DFT results

Formula  Space group  Theory  Remark  Volume [Å^3/atom]
orthorhombic ordered Ca4Mg0.5Zn2.5  Amm2, no. 38  r2SCAN  -  28
La3Y2Sc4Ga6  F222  r2SCAN  -  25
ScGaIn2N4  Pm  optB88-vdW  -  15
monoclinic calcium scandium indium oxide (Ca2ScIn3O8)  Cm, no. 8  PBEsol  -  12
trigonal Ga6As5N  P31m, no. 157  PBEsol  -  20
cubic Mg4Se3O  Pm-3m, no. 221  vdW-DF2  -  19
monoclinic Ba2PtPd intermetallic  P2_1/m, no. 11  PET-OMat-S (machine-learned potential)  -  31
La4Se7S  P1  MACE-MPA-0 (machine-learned potential)  -  26
trigonal Ti2TaRu6Al3 intermetallic  P-3m1, no. 164  PET-OMat-S (machine-learned potential)  -  14
triclinic CaLaRh2Sn4 intermetallic  P-1, no. 2  r2SCAN+D3(BJ)  -  23
rhombohedral Sn4S7O  R3m, no. 160  HSE06  -  22
tetragonal IrFe8 intermetallic  I4/mmm, no. 139  PBEsol  doubtful  11
Y5RuAg4  P4/mmm  PBEsol  -  22
MgHgS2  Cm  PBEsol  -  24
Be3HgTe4  P-43m  PBEsol  -  25
tetragonal yttrium copper phosphide (YCuP)  I4_1md, no. 109  r2SCAN  -  18